Computed values

Q: What does DFT (r2SCAN) give for a Zn atom (bonded to 5 O; to 4 O without the defect; 2.89 Å from the defect) at interstitial H (charge +1; as a hydroxyl; nearest metals Zn at 2.5 Å, In at 2.6 Å, Zn at 2.6 Å, Ga at 2.7 Å and Zn at 2.9 Å) in amorphous InGaZnO4 with a low mass density of 5.53 g cm⁻³ (remark: such values missed their lab check; a learned potential made the glass; the structure isn't a minimum in HSE06; includes a lasting rearrangement of the glass; the sign means little, as η is near 1)?
A: The C_Q(⁶⁷Zn) is -19.6 MHz and the η (EFG) is 0.91.